| compound | system | functional | remark | result |
|---|---|---|---|---|
| otherwise H-covered Si(110) | reaction SiCl4(g) → SiCl3* + Cl* (dissociative adsorption) at two bonded surface atoms (bare Si and bare Si), 1.25 nm² cell | transition-state theory on HSE06-D3(BJ)//r2SCAN+rVV10 | r2SCAN+rVV10 missed its lab check on barriers | log10 of the rate coefficient in s⁻¹ for crossing the barrier out of the adsorbed state at 800 °C 10.1; log10 of the rate coefficient in s⁻¹ for crossing the barrier out of the adsorbed state at 1000 °C 10.4 |
| otherwise H-saturated Si(110) | reaction CH3* + H* → CH4(g) (recombinative desorption) at two top atoms that surface each other across a trough (Ge-CH3 and Ge-H), 1.25 nm² surface cell | transition-state theory on HSE06-D3(BJ)//r2SCAN+rVV10 with a CCSD(T) cluster correction | r2SCAN+rVV10 missed its lab check on barriers; a state with two lone dangling bonds may have a lower, spin-polarized form | common logarithm of the rate constant in s⁻¹ for going from the path's initial state over the barrier at 400 °C -7.4; common logarithm of the rate constant in s⁻¹ for going from the path's initial state over the barrier at 600 °C -2.7; common logarithm of the rate constant in s⁻¹ for going from the path's initial state over the barrier at 800 °C 0.3; common logarithm of the rate constant in s⁻¹ for going from the path's initial state over the barrier at 1000 °C 2.3 |
| amorphous SiO2 with 4.1 OH/nm² | reaction O-H* + (O)2SiH(NMe2)* → (O)3SiH* + HNMe2 (later ligand exchange; following O-H* + SiH(NMe2)3 → O-SiH(NMe2)2* + HNMe2 and then O-H* + O-SiH(NMe2)2* → (O)2SiH(NMe2)* + HNMe2; the grafted Si is bonded to two O of the surface), 1.45 nm² surface cell | transition-state theory on rev-vdW-DF2//r2SCAN+rVV10 | r2SCAN+rVV10 missed its lab check on barriers; may be largely strain; one patch of a glass that a learned potential made; the products lie above the transition state | log10(k/s⁻¹) at 100 °C 4.6; log10(k/s⁻¹) at 200 °C 6.1; log10(k/s⁻¹) at 300 °C 7.1; log10(k/s⁻¹) at 400 °C 7.8 |